Calculated properties

compound, symmetry, system, method, remark, result
elementary step SiH3N(CH3)2* → N(CH3)2* + SiH3* over the Co/Si termination of CoSi(100) after deposition of 20.5 Co atoms per nm², -, periodic surface cell of 1.17 square nanometres, rev-vdW-DF2, "this method missed its lab check on clean surfaces' barriers; only an estimate, as no saddle converged; a reactant or product has no intact minimum", "transition-state energy referenced to the vapor-phase reactant -1.83 eV; change in transition-state energy from the clean surface, with both energies relative to the gas -0.79 eV"
"TiN(100) with each replaced N exchanged for 3 F, 5.6 per nm², starting from the bare surface", -, "recoil ejection of TiF from the surface, outward normal recoil direction for the entire TiF unit, held by 1 Ti-N and 3 Ti-F bonds to the surface, Ti 0.74 Å below the uppermost atom, 0.71 nm² slab at 0 K", r2SCAN molecular dynamics, not checked against measurements; the threshold for a recoil of one of its atoms alone could be quite different, threshold recoil energy 9.15 eV; recoil-threshold to frozen-atom-removal energy ratio 1.08
wurtzite BeO, P63mc, "Cl migration by the vacancy mechanism, path: the lowest for long-range travel within one plane, on O's site, paired with a vacancy of O, charge +1", DFT-PBEsol, not checked against measurements, activation energy for migration 4.75 eV
"perovskite BaTiO3:Ca,Zr (2 Ca_Ba + 2 Zr_Ti per 8 f.u.)", -, "single special quasi-random structure, zero-stress relaxed, space group Cm (No. 8), pseudocubic axes with a ≤ b ≤ c, monodomain, 0 K, constant-strain conditions", DFT-PBEsol, "the same calculation in r2SCAN+rVV10 missed its lab check; functionals disagree over twofold along one direction; the cell is polar, so this may be a frozen ferroelectric's response; its symmetry isn't settled", minimum principal static relative permittivity 23.7; intermediate principal value of the static permittivity tensor 64.3; largest eigenvalue of the static dielectric tensor 68.1
"Zn-substituted AlP (F-43m, 1.56% Zn occupancy on the Al site, 3.8×10²⁰ cm⁻³)", -, "periodic charge-neutral doping, pristine r2SCAN lattice constants, SOC not included", LAK on r2SCAN geometries, not checked against measurements, EV − EF 0.074 eV; energy difference between the conduction band edge and the Fermi level (Ec − EF) 2.403 eV
fluorinated m-HfO2(-111) with 18.3 F/nm², -, "reaction Hf(acnac)* + 3 F* → Hf vacancy + HfF3(acnac)(g) (acnac = 4-iminopent-2-en-2-olate) at a top Hf atom (originally bonded to 6 F; already out on the surface, 6.3 Å from its lattice site), 1.31 nm² cell of a rebuilt version of the surface", r2SCAN+rVV10, "not checked against measurements; the surface has many rebuilt forms, and lower ones may exist; the surface is metastable, as it has a lower form", E_des of the etch product 3.21 eV
amorphous In-Ga-Zn oxide (In:Ga:Zn = 2:1:3), -, "H atom (of a hydroxyl; nearest O at 1.013 and 1.49 Å; its O has Zn at 1.98 Å (which has 4 O), In at 2.17 Å (6 O), Zn at 2.19 Å (5 O)) at interstitial H (charge +1; as a hydroxyl; nearest metals Zn at 2.4 Å, Zn at 2.5 Å, In at 2.5 Å, Ga at 2.7 Å and In at 2.7 Å)", DFT (r2SCAN), "such values missed their lab check, which had only other elements; a learned potential made the glass; includes a lasting rearrangement of the glass", C_Q (e²qQ/h) of ²H 0.157 MHz; η (EFG) 0.13
V2N, P-31m, "Ge migration by the vacancy mechanism, on V's site, paired with a vacancy of V", optB86b-vdW on r2SCAN geometries, not checked against measurements; activation energies built on it missed their lab check, "activation energy for migration within the (001) plane 3.27 eV; upper limit on the migration energy for diffusion in all three dimensions 3.30 eV; peak energy of the highest impurity–vacancy exchange step, measured from the most strongly bound impurity–vacancy pair 3.27 eV"